Simulation summary

Q: What does SevenNet-0 (machine-learned potential) give for Mg2SiTe4 (I-42m, tetragonal) (remark: doubtful: it relaxed to a cell whose proportions differ from the given one's by over 8%)?
A: The formation energy is -0.5 eV per atom.

Q: What does HSE06 give for Nb2WCN2 (Amm2)?
A: The formation energy is -0.7 eV per atom.

Q: What does LAK give for Ni8Al3B (P422) (remark: doubtful: it includes the strain energy of another functional's geometry)?
A: The formation energy is -0.1 eV per atom.

Q: What does PBEsol give for Ni10MoCr (I4/mmm, tetragonal)?
A: The formation energy is 0.0 eV per atom.

Q: What does r2SCAN give for Ge5STe4 (C2/m)?
A: The formation energy is 0.0 eV per atom.

Task: estimate the HSE06 result for Sn3RhIr2Mg3 (P-62m, hexagonal).
Answer: formation energy -0.5 eV per atom

Task: estimate the HSE06 result for HfPdNi2Ge2 (P4mm) (remark: doubtful: it includes the strain energy of another functional's geometry).
Answer: formation energy -0.5 eV per atom

Q: What does RPA@r²SCAN give for Ru3Ta (P63/mmc, hexagonal)?
A: The formation energy is -0.2 eV per atom.

Q: What does LDA give for Pb4MgS5 (Immm, orthorhombic)?
A: The formation energy is -0.8 eV per atom.

Q: What does PBEsol give for Mo3Ta2Nb (Cmm2, orthorhombic)?
A: The formation energy is 0.0 eV per atom.

Q: What does LDA give for Sc2GeTe (P63/mmc, hexagonal)?
A: The formation energy is -1.1 eV per atom.

Q: What does LDA give for Sr2Ge (Fm-3m, cubic)?
A: The formation energy is -0.5 eV per atom.

Q: What does r2SCAN give for B4PAsSb2 (I-42m)?
A: The formation energy is 0.1 eV per atom.

Q: What does AM05 give for Ni2IrRu3 (P3m1, trigonal)?
A: The formation energy is 0.1 eV per atom.

Task: estimate the MACE-MPA-0 (machine-learned potential) result for Sn4Sr4AsP3 (Cm, monoclinic).
Answer: formation energy -0.6 eV per atom

Task: estimate the SevenNet-l3i5 (machine-learned potential) result for Ag4LiBr5 (I4/m, tetragonal).
Answer: formation energy -0.6 eV per atom

Q: What does LDA give for PdHfSi (Pnma, orthorhombic) (remark: doubtful: it includes the strain energy of another functional's geometry)?
A: The formation energy is -1.0 eV per atom.

Q: What does LDA give for In3BAsSb3 (Pm)?
A: The formation energy is 0.2 eV per atom.

Q: What does PET-MAD-S 1.6 (machine-learned potential) give for BiNa2AgBr6 (R3, rhombohedral)?
A: The formation energy is -1.3 eV per atom.

Task: estimate the HSE06 result for Li2YBiTe4 (P2/m).
Answer: formation energy -1.1 eV per atom

Task: estimate the HSE06 result for InCaF6 (Fm-3m, cubic).
Answer: formation energy -2.6 eV per atom

Q: What does MACE-MPA-0+D3(BJ) (machine-learned potential) give for KLiMgSe2 (I-4m2)?
A: The formation energy is -1.3 eV per atom.

Task: estimate the RPA@r²SCAN result for SnAl3Pd2 (Pn-3m, cubic).
Answer: formation energy -0.6 eV per atom

Task: estimate the r2SCAN result for Ti2W2C3 (C2/m).
Answer: formation energy -0.6 eV per atom